DFT results

Formula & System & Method & Remark & Result \\
\hline
Si vacancy near the SiO$_{2}$/4H-SiC(1$\bar{1}$00) interface & in 4H-SiC, d = 1.9 Å from interface 1, site CN = 4 (C) & HSE06 & one site in one model & net spin magnetic moment in charge state -4 0.00 Bohr magnetons; closest C–C distance across the vacancy at charge -4 3.27 Å \\
O_i near the a-SiO$_{2}$/a-InGaZnO$_{4}$ interface & position 5.1 Å into a-InGaZnO$_{4}$ from interface 1, 1 O nearest neighbours at charge +2, 1 Ga + 1 In + 1 Zn nearest neighbours at charge 0 & HSE06 & one site in one model; the defect moves or rebonds away from this site & net spin magnetic moment in charge state 0 0.00 Bohr magnetons; shortest bond distance from the O atom, to a neighbouring Ga, charge state 0 1.847 Å; partial charge of the oxygen atom from intrinsic atomic orbitals, charge state 0 -0.99 e \\
missing O atom with added F near the SiO$_{2}$/Si(001) interface (model 2) & at a depth of 0.8 Å in the Si from interface 1 & HSE06 & one site in one model & net spin magnetic moment in charge state +1 0.00 Bohr magnetons; shortest bond distance from the F atom, to a neighbouring Si, charge state +1 1.749 Å; partial charge of the fluorine atom from intrinsic atomic orbitals, charge state +1 -0.46 e \\